Computed values

Q: What does MACE-MPA-0 (machine-learned potential) give for tetragonal TiAlCu2 (No. 99)?
A: The E_form is -0.21 eV per atom.

Task: estimate the PET-OMAD-S (machine-learned potential) result for RuB2-type OsB2.
Answer: E_form -0.23 eV per atom

Q: What does DFT (PBEsol) give for tetragonal ScAlN2 (No. 129)?
A: The E_form is -1.67 eV per atom.

Task: estimate the DFT (PBEsol) result for tetragonal LaSn2Pb (No. 123).
Answer: E_form -0.60 eV per atom